DFT results

Co diffusion along the Σ13 (431)[-111] symmetric tilt grain boundary in fcc Cu | RPBE (remark: the same calculation in r2SCAN missed its lab check) | migration barrier of the pair of substitutional Co and a vacancy on Cu sites (along [-111]) 1.09 eV | migration barrier of the pair of substitutional Co and a vacancy on Cu sites (along [2-57]) 1.09 eV